First-principles data

[r2SCAN+rVV10] MgZnS2 in Pna21, orthorhombic: ρ_calc = 3.05 g/cm3, decomposition energy ΔEd (compound minus competing phases) = 38 meV/atom, E_coh = 3.71 eV per atom
[r2SCAN+rVV10] B2 InTe: ρ_calc = 7.17 g/cm3, decomposition energy ΔEd (compound minus competing phases) = 322 meV/atom, E_coh = 2.69 eV per atom, D(EF) = 0.58 per eV per atom; vs observed: InTe (tetragonal, I4/mcm): density = 6.29 g/cm³
[r2SCAN+U] NaNi2IO6 in R3, rhombohedral: ρ_calc = 5.42 g/cm3, decomposition energy ΔEd (compound minus competing phases) = -28 meV/atom
[r2SCAN+rVV10] wurtzite-derived Zn2PN3: ρ_calc = 5.44 g/cm3, decomposition energy ΔEd (compound minus competing phases) = -207 meV/atom, E_coh = 4.15 eV per atom